hybrid DFT (HSE06) predicts that H$_{6}$Li$_{2}$Si (P$\bar{3}$1m) has a calculated bandgap energy of 3.70 eV.

r2SCAN+rVV10 predicts that ClHMnO (P6$_{3}$mc) has a bulk modulus K of 53 GPa.

r2SCAN+rVV10 gives Br$_{2}$Cu$_{2}$F$_{4}$Sn (I4/mmm) a calculated bandgap energy of 0.00 eV.

r2SCAN+U predicts that Ba$_{2}$Fe$_{2}$O$_{5}$ (P2$_{1}$/m) has a ρ$_{calc}$ of 4.72 g/cm³.

r2SCAN+rVV10 gives Cs2NiO3 (Cmcm) a ΔE$_{f}$ of -1.24 eV per atom.

DFT (r2SCAN) gives Mo$_{2}$NaO$_{4}$ (C2/m) (element: Li) an average binding energy of interstitial Li of 1.70 eV per atom, an average lithium insertion voltage of 1.70 V, a volumetric swelling on lithium uptake of -4.3 %, a lithium atoms accommodated per host formula unit of 1 and an energy above the convex hull of competing phases when fully loaded with lithium of 20 meV atom⁻¹.

HSEsol predicts that Cl$_{13}$RbSn$_{3}$Sr$_{3}$ (R3) has a calculated bandgap energy of 4.46 eV.

DFT (r2SCAN) gives CoCsS$_{2}$ (Cmcm) a calculated smallest direct band-gap energy E$_{g}$,dir of 0.45 eV.

hybrid DFT (HSE06) predicts that Rb2LiTlF6 (Fm-3m) has a calculated bandgap energy of 5.50 eV.

r2SCAN+U gives Rb2NiO3 (C2/m) a net magnetic moment μ of 0.00 Bohr magnetons per atom.

DFT-PBE predicts that Ga$_{4}$ScTi$_{2}$ (I4/mmm) has an atomic volume of 17.1 Å³/atom.

DFT (r2SCAN) predicts that Ca$_{2}$Ir$_{3}$NaO$_{9}$ (Cmcm) has a ρ$_{calc}$ of 8.11 g/cm³, an energy relative to the most stable decomposition products of 7 meV atom⁻¹, a cohesion energy of 5.16 eV per atom and a Fermi-level density of states of 0.22 per eV per atom.